Computed values

compound & symmetry & system & theory & remark & result \\
\hline
tribarium tungstate & P2_1/c & N substitutional on O (site 1 of 3), with 8.33% nitrogen & WC & - & net spin moment of the cell 1 μB; largest spin moment on one atom 0.868 μB \\
dinickel germanide & P6_3/mmc & - & PBEsol+DMFT & - & largest lasting moment of a d shell in the paramagnet 0.088 μB; largest instantaneous moment of a d shell 0.995 μB \\
Sc3Zn4Si2 & P31m & Ge substituting for Si, 1 in 6 & OFR2 & - & density of states within about 0.4 eV of the Fermi level 0.372 states/eV per atom \\
Br6 Li2 Pd1 & P-31m & free-standing 2D crystal, 3L & rVV10 & - & ionization potential 7.1 eV \\
Al1 Ca2 Ge1 P1 & P-1 & - & PBEsol+D3(BJ) & - & computed gap between filled and empty levels 0.000 eV \\
Ca1 Cu2 Zn2 & I4/mmm & neutral Zn vacancy (5-fold site), 30-atom supercell, elemental reference states & vdW-DF2 & doubtful: it includes the strain energy of another functional's geometry & formation energy -0.1 eV \\
Au8 Ba1 Ni4 & I4/mmm & neutral native Ni interstitial, 26-atom supercell, elemental reference states & r2SCAN & - & formation energy 2.3 eV \\
Ba3ScNb2O9 & P-3m1 & - & PBEsol+DMFT & - & largest lasting moment of a d shell in the paramagnet 0.197 μB; largest instantaneous moment of a d shell 1.407 μB \\
Mo4 Rh5 Zn1 & P4/mmm & (110) slab, 7.7 Å thin film & r2SCAN & - & mean distance to the nearest neighbour 2.585 Å; distance between the film's outermost nuclei 6.392 Å; shortest distance between two atoms 2.541 Å \\
Cd7 Se2 Te5 & R3m & Hg substitutional on Cd (site 4 of 7), 1 out of 21 & MS1 & doubtful: it includes the strain energy of another functional's geometry & substitution energy 0.7 eV \\
La5PtZn4 & P4/mmm & (101) surface, 14.5 Å film & optB88-vdW & - & work function 3.2 eV \\
Co2NiAg & I4/mmm & - & EAM (force field) & - & lowest optical phonon at the zone centre (negative if imaginary) 138.7 cm⁻¹ \\
Mg1 P2 Zn2 & P-3m1 & (11-20) slab, 3.9 Å thin film & PBEsol & - & computed smallest direct gap 1.465 eV \\
Nb1 Si6 Ta1 W1 & Fmm2 & (010) slab, 8.0 Å thin film & r2SCAN & - & mean distance to the nearest neighbour 2.530 Å; distance between the film's outermost nuclei 6.391 Å; shortest distance between two atoms 2.514 Å \\
Al4 Ge2 La1 Ni1 & R-3m & - & r2SCAN+rVV10 & - & density of states within about 0.2 eV of the Fermi level 0.197 states/eV per atom \\
Br3 Cs2 F2 I1 Ru1 & Fmm2 & - & r2SCAN & doubtful: the cell and its end members may not have kept one structure & energy of mixing from Cs2RuF2Br4 and Cs2RuF2I4 in the I4/mmm structure 4.635 meV/atom \\